compound	space group	case	theory	remark	result
indium gallium oxide (amorphous, 1 In per 1 Ga)	-	O atom (neighbours Ga at 1.86 Å (which has 5 O), In at 2.10 Å (5 O), In at 2.17 Å (6 O), Ga at 2.31 Å (5 O)), defect-free, melt-quenched sample 2, broadened by 1 eV, energy scale aligned to the experimental peak of ZnO	LAK with a full core hole on r2SCAN geometries	such values missed their lab check; a learned potential made the glass	O K-edge onset energy (σ = 0.25 Mb) 531.80 eV; O K-edge XAS centroid (528–548 eV) 538.56 eV; O K-edge XANES peak energy (peak 1 of 3) 533.3 eV; O K-edge absorption peak energy (2nd of 3 peaks) 535.1 eV; energy of the 3rd of 3 peaks in the O K-edge XAS spectrum 538.6 eV
Cl-adsorbed Cu(111) (θ = 9.1 Cl/nm², initially adsorbate-free surface)	-	removal of one surface atom as CuCl2(g), 0.66 nm² supercell	rev-vdW-DF2//r2SCAN+rVV10	not checked against measurements; an upper bound	E_rem, lowest value among the sites found, any ligands sourced from the surface 1.70 eV
alpha-Al2O3	R-3c	C on O's site next to interstitial H, charge 0, spin 1/2, about C1 symmetry, nucleus: H with 1 C at 1.09 Å and 1 Al at 1.86 Å, part of the defect, 1.09 Å from the atom with the most spin	PBEsol on HSE06 geometries	-	isotropic component of the ¹H hyperfine tensor -18.6 MHz; T(¹H) (A∥ = A_iso + 2T) -16.4 MHz; net spin within the atom's Voronoi cell 0.061 electrons
amorphous SiO2 with 4.1 OH per nm²	-	tricarbonyl(trimethylenemethane)ruthenium adsorbed on a full inhibitor layer of butylphosphonic acid (bound by BuPO3H2 + OH* → PC4H10O3* + H2O; 3.4 per nm²), less one molecule per cell,, 1.45 nm² cell, gas at 10 Pa	transition-state theory on optB88-vdW//r2SCAN+rVV10	not checked against measurements; one patch of a glass that a learned potential made; the slab has a lower form; with estimated vibrations	log10 of the equilibrium fractional coverage by the intact molecule at 250 °C, ignoring reactions -5.3
gaseous BF(NH2)	-	name: amidofluoroboron	binary-encounter-Bethe (BEB) theory on Hartree-Fock orbitals with an ωB97M-V threshold	not checked against measurements	electron-impact total ionization cross section (TICS) at 10 eV 0.122 Å²; electron-impact total ionization cross section (TICS) at 12 eV 0.303 Å²; electron-impact total ionization cross section (TICS) at 15 eV 0.719 Å²; electron-impact total ionization cross section (TICS) at 20 eV 1.43 Å²; electron-impact total ionization cross section (TICS) at 30 eV 2.97 Å²; electron-impact total ionization cross section (TICS) at 50 eV 4.46 Å²
gas-phase dissociation SiI(NMe2)⁻ → SiI + NMe2⁻	-	-	ωB97M-V//ωB97X-D3(BJ)	not checked against measurements	D(0 K) 4.11 eV
Si(100) 2×1 with both atoms of every dimer bearing one H	-	etch step H(g) → H (on the site's own Si), with the surface's Ge-Si parted (the first reaction of H• near the Si-Si dimer bond of (*Ge)(*Si)(*SiH)SiH; Ge in place of one of the site's Si neighbours), 1.18 nm² supercell	r2SCAN+rVV10	-	length of the newly formed Si-H bond in the product 1.50 Å
H interstitial near the Si(110) interface with SiO2	-	1.5 Å into the Si from interface 1, bonded to 2 Si at charge +1, bonded to 1 Si at charge -1, Fermi level at the VBM of Si, against H2 molecules	HISS	one site in one model; its depth differs with its charge; not checked against measurements	E_f (q = -1) 2.73 eV
the gas-phase ligand exchange Rh(CH2CHCH2)3 + Al(CH3)2Cl → Rh(CH2CHCH2)2Cl + Al(CH2CHCH2)(CH3)2	-	-	transition-state theory with Eckart tunneling on PBE0-D3(BJ)//ωB97X-D3(BJ)	not checked against measurements; in ωB97M-V at 300 °C it's limited by the products' separation, so only an upper bound	decadic logarithm of the reaction rate constant in cm³ per molecule per second at 100 °C in the high-pressure limit -23.7; decadic logarithm of the reaction rate constant in cm³ per molecule per second at 200 °C in the high-pressure limit -20.4; decadic logarithm of the reaction rate constant in cm³ per molecule per second at 300 °C in the high-pressure limit -18.4; decadic logarithm of the reaction rate constant in cm³ per molecule per second at 400 °C in the high-pressure limit -17.6
pristine Rh(111)	-	surface Rh atom (bonded to 9 Rh, and to Cl of the adsorbate; 0.1 Å above the adsorbate-free surface's top heavy atom) beside intact adsorbed HfCl4, coverage = 1.01/nm2	r2SCAN+rVV10	-	minimum Rh–Rh bond length 2.67 Å; Rh-Rh bond length (max) 2.73 Å; interatomic distance of the Rh-Cl bond (substrate to adsorbate) 2.41 Å
amorphous phase of In-Ga-Zn-O with 1:1:2 cation stoichiometry	-	Zn atom (bonded to 4 O; 2.72 Å from the defect) at an O vacancy holding one H (charge -1; as H on metal; the missing O was bonded to 1 In and 2 Zn; nearest metals Zn at 1.6 Å, Zn at 1.9 Å, In at 2.0 Å, Zn at 3.0 Å and Zn at 3.1 Å)	HSE06 on r2SCAN geometries	such values missed their lab check; a learned potential made the glass; it may ionize in a larger cell; metals trap two of the electrons, and in HSE06 such forms are almost never as stable as charge +1	nuclear quadrupole coupling constant C_Q of ⁶⁷Zn -37.0 MHz
4H-silicon carbide	P63mc	Ga_C, polytype 4H, C h-site, defect charge +1, spin 2S = 2, no carrier-phonon scattering, N_def = 1×10²⁰ cm⁻³, orientational average	HSE06 (partly with r2SCAN force constants) + T-matrix and Boltzmann transport	the same calculation in r2SCAN missed its lab check on dopants that give free carriers; the defect's scattering is probably a little low; leaves out scattering by the defect's spin or reorientation; from a small supercell, whose images affect the defect strongly	κ_L (300 K, defect IFC perturbation only) 187 W m⁻¹ K⁻¹
InGaZnO4 (amorphous, quench rate = 3 K/ps)	-	O atom (neighbours In at 2.19 Å (which has 5 O), In at 2.21 Å (5 O), In at 2.23 Å (5 O), In at 2.32 Å (6 O); 2.64 Å from the defect) at an O vacancy (charge +1; the missing O was bonded to 2 In and 1 Zn; nearest metals Zn at 1.9 Å, In at 2.0 Å, In at 2.0 Å, Ga at 3.3 Å and Zn at 3.6 Å)	r2SCAN	a learned potential made the glass; this form is never the stable one in HSE06	integrated s spin density within the atom's PAW sphere 0.012 electrons; p-electron spin moment of the atom within its PAW sphere 0.068 electrons
monoclinic AlAu	P21/m	oxygen displaced off-center from the gold lattice site, 2e Au sublattice, 1st-neighbour Al at 2.59 Å, β = 92°	RPBE + defect scattering theory	not checked against measurements	average residual resistivity per at.% over crystal directions, dilute limit 18.0 μΩ cm per at.%
adsorbed layer of Cl atoms on Al-terminated RuAl(100)	-	supercell area of 1.07 nm²	r2SCAN+rVV10//rev-vdW-DF2	not checked against measurements; a forced packing, past saturation	average formation energy per adsorbed species at 14.9 per square nanometre, relative to Cl2 in the gas phase -1.32 eV
O-site N in amorphous Ga-Zn mixed oxide ([Ga]:[Zn] = 5:1)	-	O site, originally CN = 3 with r(O–Ga) = 1.83, 1.84, 1.92 Å, E_C − E_F = 0, w.r.t. ½N2 and ½O2	HSE06 (relaxed in HSE06)	a learned potential made the glass; not checked against measurements, and a related check on crystals missed; one site in one model	E_f (q = +1) 6.79 eV; E_f (q = 0) 4.78 eV; E_f (q = -1) 2.73 eV
gas-phase dissociative ionization e⁻ + TiCl3(acac) → TiCl3⁺ + acac + 2 e⁻	-	acac: acetylacetonato	r2SCAN-D4//ωB97X-D3(BJ)	not checked against measurements	E_th (thermochemical, 0 K) 12.74 eV
(111)-stacked superlattice of perovskite-structured SrTiO3 and SrZrO3	-	(m, n) = (3, 1) cation planes, relaxed to stress σ = 0, SG P-1, pc axes a ≤ b ≤ c, single domain, T = 0 K, const. strain	LDA	the same calculation in r2SCAN+rVV10 missed its lab check; omits the quantum motion that keeps real SrTiO3 non-polar	k value normal to the layers between fields of ±1 MV/cm 106; field-induced out-of-plane polarization at 1 MV/cm 9.33 μC/cm2; volumetric energy density on charging to 1 MV cm⁻¹ perpendicular to the layer planes 4.59 J/cm³
gas-phase reaction Ta(nPr)F4 → TaF4 + nPr	-	-	a collision-limit estimate on PBE0-D3(BJ)	not checked against measurements	log10 of the upper-bound first-order rate constant (s⁻¹) in the high-pressure limit at 200 °C -10.1; log10 of the upper-bound first-order rate constant (s⁻¹) in the high-pressure limit at 300 °C -4.9; log10 of the upper-bound first-order rate constant (s⁻¹) in the high-pressure limit at 400 °C -1.2
amorphous In-Ga-Zn oxide (In:Ga:Zn = 3:1:1)	-	O atom (bonded to 3 In; to 4 In without the defect; 3.29 Å from the defect) at an O vacancy holding one H (charge +1; as H on metal; the missing O was bonded to 3 In and 1 Ga; nearest metals Ga at 1.7 Å, In at 2.3 Å, In at 2.6 Å, In at 2.7 Å and In at 3.3 Å)	LAK on r2SCAN geometries	such values missed their lab check; a learned potential made the glass; the sign means little, as η is near 1	C_Q (e²qQ/h) of ¹⁷O -4.28 MHz
t-phase (P42/nmc) Hf0.5Zr0.5O2 with Ge dopants on 3.12% of cation sites and non-charge-compensating vacancies on 1.56% of O sites	-	fully relaxed, single Zr16Hf15GeO63 SQS	r2SCAN+rVV10	this method missed its lab check; the tetragonal cell is distorted, and is tetragonal only on average; functionals disagree widely; the atoms moved further after the cell was relaxed, which leaves some stress	mean strain-clamped static permittivity, electronic plus ionic 35.4; lowest principal low-frequency permittivity at constant strain, electronic plus ionic 20.3; second-largest principal static permittivity at constant strain 40.7; largest eigenvalue of the static dielectric tensor at fixed strain 45.1
indium zinc oxide (amorphous, 1 In per 2 Zn)	-	Zn atom (bonded to 3 O and 1 H; to 4 O without the defect; 1.69 Å from the defect) at an O vacancy holding one H (charge -1; as H on metal; the missing O was bonded to 1 In and 3 Zn; nearest metals In at 1.9 Å, Zn at 1.9 Å, Zn at 2.3 Å, Zn at 2.4 Å and Zn at 3.6 Å)	LAK on r2SCAN geometries	such values missed their lab check; a learned potential made the glass; it may ionize in a larger cell; metals trap two of the electrons, and in HSE06 such forms are almost never as stable as charge +1	nuclear quadrupole coupling constant C_Q of ⁶⁷Zn 11.3 MHz
Ru(EtCp)2 adsorbed on TiN(111), with a full layer of O in the places of the next N	-	molecular adsorption, coverage 0.68 nm⁻²	vdW-DF2	an idealized termination; a bond of the surface opens	minimum Ru-Ti distance between adsorbate Ru and surface Ti 2.86 Å
gaseous SiI⁻	-	triplet, anion of: iodosilylidyne radical	PBE0-D3(BJ)//ωB97X-D3(BJ)	the singlet is spin-contaminated, so the true gap is probably about twice this	singlet energy relative to the triplet (without ZPE) 0.22 eV